Computed values

NaSbO2 in C2/c by DFT (PBE) -> mean distance from Sb to its 4 nearest neighbours 2.115 Å
Ga4In2PSb5 in Pm by DFT (PBE) -> mean distance from Sb to its 4 nearest neighbours 2.737 Å
Al5GaSb3As3 in Pm by DFT (PBEsol) -> mean distance from Sb to its 4 nearest neighbours 2.630 Å, mean distance from As to its 4 nearest neighbours 2.500 Å
In4Ga2P3SbAs2 in Cm by DFT (PBEsol) -> mean distance from Sb to its 4 nearest neighbours 2.750 Å, mean distance from As to its 4 nearest neighbours 2.571 Å
Al6PSb5 in Pm by r2SCAN meta-GGA -> mean distance from Sb to its 4 nearest neighbours 2.661 Å
GaAl5SbAs5 in Pm by DFT (PBEsol) -> mean distance from Sb to its 4 nearest neighbours 2.601 Å, mean distance from As to its 4 nearest neighbours 2.474 Å
Al2Ga4SbAs5 in Cm by DFT (PBEsol) -> mean distance from Sb to its 4 nearest neighbours 2.593 Å, mean distance from As to its 4 nearest neighbours 2.469 Å
Ga2Al2Sb3As in Pm by DFT (PBE) -> mean distance from Sb to its 4 nearest neighbours 2.670 Å, mean distance from As to its 4 nearest neighbours 2.553 Å